{"formula": "CoPt9Sn2", "sg": "#123", "case": "point defect Zn(Sn), site fraction 1/4", "xc": "r2SCAN", "remark": "not the ground state", "DOS near E_F (about ±0.4 eV) [states/eV per atom]": 0.650, "spin polarization P close to the Fermi level [%]": -9.11, "net spin magnetisation per cell [μ_B]": 7.524, "maximum spin magnetic moment on a single atom [μ_B]": 2.382}
{"formula": "ZrPdIn2", "sg": "P4/mmm", "case": "neutral In interstitial, 32-atom cell, from the pure elements", "xc": "rev-vdW-DF2", "remark": "doubtful: it includes the strain energy of another functional's geometry", "formation energy [eV]": 4.5}
{"formula": "Y8Al", "sg": "#139", "case": "(100) face, 10.4 Å slab", "xc": "PBEsol", "mean distance to the closest neighbouring atom [angstrom]": 3.336, "film thickness measured between the outermost atomic centers [angstrom]": 8.693, "minimum distance between any two atoms [angstrom]": 3.241}
{"formula": "Ca3Sn", "sg": "#176", "case": "(10-10) face, 12.4 Å slab", "xc": "r²SCAN+D3(BJ)", "DOS near E_F (about ±0.2 eV) [states/eV per atom]": 0.386}
{"formula": "NiPtBi2", "sg": "#164", "case": "(11-20) face, 4.3 Å slab", "xc": "HSE06", "theoretical E_g [eV]": 0.0}
{"formula": "NiAl5", "sg": "#123", "case": "(110) face, 7.9 Å slab", "xc": "r²SCAN+rVV10", "work function φ [eV]": 4.5}
{"formula": "HfO2", "sg": "C2/m", "case": "(110) surface, 8.9 Å film", "measured": "HfO2 (phase not stated): electron affinity = 2.5 eV", "xc": "r2SCAN", "EA [eV]": 2.3}
{"formula": "Cs2SnCl2I2", "sg": "#139", "case": "(100) face, 13.8 Å slab", "xc": "r2SCAN", "EA [eV]": 2.7}
{"formula": "Au12Cu3Zn", "sg": "#123", "xc": "r2SCAN", "ΔH_f [eV per atom]": 0.0}
{"formula": "Mn5O8", "sg": "#166", "case": "point defect Cl(O) (3-fold site), site fraction 1/16", "xc": "MS-PBEl", "DOS near E_F (about ±0.4 eV) [states/eV per atom]": 0.327, "spin polarization P close to the Fermi level [%]": -41.38, "net spin magnetisation per cell [μ_B]": 31.46, "maximum spin magnetic moment on a single atom [μ_B]": 4.213}
{"formula": "CaMg2Cu4", "case": "(100) film, about 13 Å thick (on the ordered crystal's own axes), with Li for the outermost Cu", "xc": "PBEsol", "DOS near E_F (about ±0.2 eV) [states/eV per atom]": 0.467}
{"formula": "LaBiO2Te", "sg": "#107", "case": "(100) face, 8.1 Å slab", "xc": "WC", "EA [eV]": 2.5}